When BaPdPt (Imma) is calculated with DFT-r2SCAN, the 5p-projected electron count per Ba site in the occupied bands is 5.9, the barycentre of the filled part of the Ba 5p band referenced to the Fermi energy is -13.90 eV, the 4d-projected electron count per Pd site in the occupied bands is 9.5, the barycentre of the filled part of the Pd 4d band referenced to the Fermi energy is -2.84 eV, the 5d-projected electron count per Pt site in the occupied bands is 9.3 and the barycentre of the filled part of the Pt 5d band referenced to the Fermi energy is -2.98 eV.

When TaInCa2O6 (C2/m, monoclinic) is calculated with DFT-r2SCAN, the average volume of calcium atoms by Bader partitioning is 12.1 Å3, the average volume of indium atoms by Bader partitioning is 11.2 Å3, the average volume of tantalum atoms by Bader partitioning is 8.8 Å3 and the average volume of oxygen atoms by Bader partitioning is 13.7 Å3.

When Ag2FeLa5 (Pbam, orthorhombic) is calculated with DFT-r2SCAN, the formation energy is -0.06 eV/atom.

When La4GeBiTe2 (P2/m, monoclinic) is calculated with r2SCAN+rVV10, the optical dielectric constant (real part, 633 nm) is 7.6 and the optical dielectric constant (imaginary part, 633 nm) is 7.3.

When K2Cs2OCl2 (I4/mmm, tetragonal) is calculated with r2SCAN+rVV10, the mean atomic volume is 32.0 Å³ per atom.

When GaIn3 (P4/mmm, tetragonal) is calculated with DFT-r2SCAN, the 4p-projected electron count per Ga site in the occupied bands is 1.7 and the barycentre of the filled part of the Ga 4p band referenced to the Fermi energy is -3.77 eV.

We ran DFT-HSE06 on Rb2BeGeCl6 (R3m) and found that its computed bandgap is 4.47 eV.

We ran r2SCAN+rVV10 shifted to the HSE06 gap on Cs3RhCl6 (C2/m) and found that its long-wavelength refractive index is 1.76, its electronic contribution to the dielectric constant is 3.09, its refractive index n (λ = 589 nm) is 1.79, its birefringence Δn at long wavelengths is 0.016, its optical birefringence at 589 nm is 0.018 and its reciprocal dispersive power is 27.